First-principles data

With DFT-HSE06, we obtain for YGaB₂O₆ (R3̄) a mean electron mass of 0.64 electron masses.

With HLE16, we obtain for ferroelectric orthorhombic hafnium oxide (uniaxial strain ∥ [001]: -2.25%, transverse dimensions constant) a mean electron mass of 1.56 electron masses.

Calculations on thiourea (CH₄N₂S) phase VI (at 6 gigapascals) with rVV10 yield a mean electron mass of 1.69 electron masses.

With MVS, we obtain for Zn₃InAlSe₆ (R3) (under biaxial strain of +1.5% in the (0001) plane) a mean electron mass of 0.21 electron masses.

Calculations on C₂N₄O₄S₃ (C2/c) (at 1.5 gigapascals) with r2SCAN+D3(BJ) yield a mean electron mass of 2.66 electron masses.

Calculations on Al₂BiSbO₈ (Immm) with DFT-PBEsol yield a mean electron mass of 0.19 electron masses.

With LAK, we obtain for ZrPtSSe₃ (Pm) (remark: doubtful) a mean electron mass of 0.51 electron masses.

With DFT-r2SCAN, we obtain for In₅Al₂P₅As₂ (Imm2) a mean electron mass of 0.11 electron masses.

With DFT-r2SCAN, we obtain for BaSi₇P₁₀ (P1) (under biaxial strain of -1.6% in the (001) plane) (remark: doubtful) a mean electron mass of 0.34 electron masses.

With HSE06+D3, we obtain for C₆Cl₂N₂S₄ (P2₁/c) (+2.4% biaxial strain in (001), no Poisson relaxation) a mean electron mass of 1.88 electron masses.

With vdW-DF-C09, we obtain for BaLa₂O₄ (Cmcm) (under uniaxial strain of +1.5% in the [100] direction) a mean electron mass of 0.75 electron masses.

Calculations on C₁₆H₁₁ClO (P1) (under uniaxial strain of +2.25% in the [010] direction) with r2SCAN+D3(BJ) (remark: doubtful) yield a mean electron mass of 6.03 electron masses.

Calculations on ordered PbZnSe₀.₅Te₁.₅ (P4̄m2) with HSEsol yield a mean electron mass of 0.84 electron masses.

With DFT (LDA), we obtain for C2H4O2SSe (Pc) (at 6 GPa) a mean electron mass of 0.78 electron masses.

Calculations on C7H8S (P21) (+3.6% biaxial strain in the (010) plane, other dimensions held) with EV93 yield a mean electron mass of 1.84 electron masses.

With DFT (LDA), we obtain for lithium orthovanadate (P2/c) (under uniaxial strain of -2% in the [010] direction) a mean electron mass of 3.12 electron masses.